Simulation summary

Formula & System & Functional & Remark & Result \\
\hline
4H-SiC & indium-for-carbon substitution ($\mathrm{In_{C}}$), 4H, C(h) site, charge state +2, 3 unpaired electrons, free-carrier scattering neglected, defect concentration 1×10²⁰ cm⁻³, directionally averaged & HSE06 (partly with r2SCAN force constants) + T-matrix and Boltzmann transport & the same calculation in r2SCAN missed its lab check on dopants that give free carriers; leaves out scattering by the defect's spin or reorientation; from a small supercell, whose images affect the defect strongly & lattice thermal conductivity at 300 K with defect scattering from the mass difference only 167 W m-1 K-1 \\
AlN & sodium-for-aluminum substitution ($\mathrm{Na_{Al}}$), q = -2, without phonon-carrier scattering, orientational average & r2SCAN + T-matrix and Boltzmann transport & this method missed its lab check on dopants that give free carriers; the defect's scattering is probably a little low & lattice contribution to the thermal conductivity at 300 K with 1 × 10¹⁷ defects per cm³ 344 W m-1 K-1; κ$_{lat}$(300 K) at a defect concentration of 1×10¹⁸ cm⁻³ 339 W m-1 K-1; lattice thermal conductivity at 300 K for a defect concentration of 1 × 10¹⁹ cm⁻³ 299 W m-1 K-1; lattice thermal conductivity (LTC) with 1 × 10^20 defects/cm^3 at T = 300 K 177 W m-1 K-1; lattice thermal conductivity κ$_{L}$ (300 K, 1e21 defects/cm³) 67.0 W m-1 K-1 \\